Calculated properties

We ran r²SCAN+rVV10 on the orthorhombic LiC(011)/cubic MnSe(100) interface and found that its work of separation is 0.588 J/m², its shortest distance across is 2.28 Å and its interface dipole is -2.03 eV. We ran r²SCAN+rVV10 on the trigonal Ta2C(01-11)/hexagonal Cr2AlC(0001) interface and found that its work of separation is 5.00 J/m², its shortest distance across is 2.17 Å and its contact potential is -0.155 eV. We ran r²SCAN+rVV10 on the fcc Pb(111)/fcc Cu(100) interface, coincidence cell 2 and found that its work of separation is 1.90 J/m², its shortest distance across is 2.68 Å and its contact potential is -0.860 eV. We ran r²SCAN+rVV10 on the Pb(111)–TiO2-terminated cubic perovskite-type SrTiO3(001) interface (remark: this method failed a lab check: a work of adhesion's change between two substrates) and found that its work of separation is 0.580 J/m², its work of adhesion (at most twice the metal's surface energy) is 0.581 J/m² and its contact angle is 75.7 degrees. We ran r²SCAN+rVV10 on Fm-3m ZrO2(110) on Fm-3m KI(110), fit 4 and found that its work of separation is 0.450 J/m², its shortest distance across is 2.51 Å and its interface dipole is -0.160 eV. When the antifluorite Ir2P(111)/rhombohedral Ti2O3(0001) interface, coincidence cell 2 is calculated with r²SCAN+rVV10, the work of separation is 2.54 J/m² and the shortest distance across is 2.27 Å. We ran r²SCAN+rVV10 on the orthorhombic CaTiO3(010)/cubic ZnS(100) interface, coincidence cell 2 and found that its work of separation is 1.16 J/m², its shortest distance across is 1.92 Å and its interface dipole is -2.37 eV. We ran r²SCAN+rVV10 on the cubic Yb(111)/cubic NbC(100) interface and found that its work of separation is 2.27 J/m², its shortest distance across is 2.45 Å and its contact potential is -0.827 eV. We ran r²SCAN+rVV10 on the Cu(001)–X1 oxyorthosilicate-type La2SiO5(−101) interface (remark: this method failed a lab check: a work of adhesion's change between two substrates) and found that its work of separation is 1.02 J/m², its work of adhesion (at most twice the metal's surface energy) is 1.02 J/m² and its contact angle is 120 degrees. We ran r²SCAN+rVV10 on two-layer MoZnTeO6 and found that its work of separation is 0.526 J/m², its shear stiffness is 44.8 GPa/nm and its gap between the layers' outermost nuclei is 1.28 Å. We ran r²SCAN+rVV10 on P6/mmm YSi2(10-11) on P63/mmc Ta2GaC(0001) and found that its work of separation is 3.76 J/m², its shortest distance across is 2.55 Å and its contact potential is -0.965 eV. We ran r²SCAN+rVV10 on two-layer Hf3Te2 (remark: this method failed a lab check: work of separation) and found that its work of separation is 0.451 J/m².